First-principles data

crystal, space group, case, functional, remark, result
tetragonal lead titanium oxide, -, P = 8 GPa, LDA, doubtful, CBM effective mass 0.67 m0
Cd7S2Se5, Immm, Immm order with 29% unlike pairs, RPBE, -, formation energy from the elements -0.5 eV/atom
Mg2CdZnO4, C2/m, -2% biaxial strain in the (100) plane, HSE06+D3(BJ)-ATM, -, calculated energy gap 2.5 eV
Cs2NaAlCl6, "Fm-3m, no. 225", -, HSE06@PBE, -, calculated energy gap 5.6 eV